formula, space group, case, method, remark, result
Zr2.5Ti2.5Si3, P63/mcm, random alloy, r2SCAN, -, mixing enthalpy 50.9 meV per atom; regular-solution interaction parameter 0.326 eV per shared site; calculated density 5.15 g/cm^3; (V − V_Vegard)/V_Vegard 0.9 %
wurtzite ZnO, -, "Sc_Zn, optimal growth conditions for forming the defect", r2SCAN with HSE06 band edges, further charges may be stable, formation energy ΔEf with the Fermi level at the center of the bandgap -0.55 eV
Cu₂MgSiTeSe₃, "Cm, no. 8", "(001) surface, half a layer of Cu termination above 2 Se, from the bulk band edges", r2SCAN, -, ionization energy 4.79 eV
In₀.₇₅Ga₀.₂₅Se, "R3m, no. 160", chemically disordered alloy, HSE06, -, theoretical band gap including spin-orbit coupling 1.27 eV; theoretical Eg bowing factor 0.20 eV
Zr₉Mo₄B, "P6₃/mmc, no. 194", "(101̄0) surface, 2 Zr termination above 2 Zr and, on the other side, 2 Zr termination above B", r2SCAN, -, surface energy γ̄ (mean of top and bottom surfaces) 2.02 J/m2; azimuthally averaged mean surface stress (tensile > 0) 0.8 N/m
Li8PbO6, R-3, O vacancy, r2SCAN with HSE06 band edges, further charges may be stable, "ZPL of the conduction-band-to-defect transition (initial charge state +2) 2.07 eV; Franck–Condon shift for electron capture at charge +2 1.29 eV; average vibrational quantum for electron capture by a centre of charge +2 52 meV; Huang–Rhys factor S (lower bound, electron capture, q = +2) 24.8; classical nonradiative multiphonon (NMP) barrier for electron capture in charge state +2 0.12 eV; Eem (radiative e⁻ capture, initial charge +2) 0.79 eV"
La₄Ti₃O₁₂, "R3̄, no. 148", "neutral V_O, at (-0.0, 0.44, 0.29), Wyckoff 18f, μ_O at the O-rich limit", r2SCAN, -, unrelaxed defect formation energy 6.26 eV; change in total magnetic moment 0.0 μ_B
CrVO4-type InPO4, Cmcm, "C on O's site, site 8f at 0 0.25 0.06", r2SCAN with HSE06 band edges, -, number of unpaired spins in charge state +2 0.00; number of unpaired spins in charge state +1 1; number of unpaired spins in charge state 0 0.00; number of unpaired spins in charge state -1 1; number of unpaired spins in charge state -2 0.00
Sr₂GeF₈, "C2/m, no. 12", "(010) surface, 2 F termination above Sr₂GeF₄, from the bulk band edges", HSE06, -, ionization energy 9.47 eV
Ti₀.₅Hf₀.₅Si₂, "Cmcm, no. 63", chemically disordered alloy, r2SCAN, -, atomic volume 15.2 A^3/atom
Sr₂Fe₂OSe₂F₂, "I4/mmm, no. 139", "(101) surface, half a layer of Fe termination above Se, from the bulk band edges", HSE06, -, E_vac − E_CBM 2.49 eV
MgCdSi2As4, I-4, "O on As's site, in the growth that favours it most", r2SCAN with HSE06 band edges, -, energy of formation for net charge +1 with the electron chemical potential at the VBM 2.04 eV; energy of formation for net charge 0 with the electron chemical potential at the VBM 2.64 eV; energy of formation for net charge -1 with the electron chemical potential at the VBM 3.58 eV; energy of formation for net charge -2 with the electron chemical potential at the VBM 5.72 eV; energy of formation for net charge -3 with the electron chemical potential at the VBM 7.98 eV
beta-MgMoO₄, -, "F_O, Wyckoff position 8j (0.14, 0.36, 0.61)", r2SCAN with HSE06 band edges, -, "ZPL (h⁺ capture at q = 0) 3.51 eV; reorganisation energy λ for hole capture by a centre of charge 0 1.00 eV; mean phonon energy ħω for hole capture at q = 0 82 meV; Huang–Rhys factor S (lower bound, hole capture, q = 0) 12.2; ΔEb (classical, nonradiative hole capture, q = 0) 1.59 eV; PL band maximum ħω_max for radiative capture of a VBM hole in charge state 0 2.52 eV"
baghdadite (Ca₃ZrSi₂O₉), -, "Zr_Si, on the 4e position, fractional coordinates 0.17, 0.62, 0.68", r2SCAN with HSE06 band edges, -, number of unpaired spins in charge state -4 0.00
YFe₂Ge₂, "I4/mmm, no. 139", "(001) surface, half a layer of Y termination above Ge", r2SCAN, -, mean of the two principal surface stresses (tension positive) 1.8 N/m
rutile MgF2, P42/mnm, "interstitial Li, in the growth that favours it most", r2SCAN with HSE06 band edges, further charges may be stable, formation energy ΔEf with the Fermi level at the center of the bandgap -1.36 eV